Crystal	Method	Height h of Ga above the top atoms of the bare surface [Å]	Ga displacement from the ideal lattice site [Å]	Shortest Ga–N distance [Å]	Bader charge of the gallium atom [e]	Maximum relaxation distance of any host atom [Å]
one Ga_Ti substitutional defect at 2.2 Å depth under the TiN(100) surface	rev-vdW-DF2	-2.16	0.04	2.09	1.59	0.04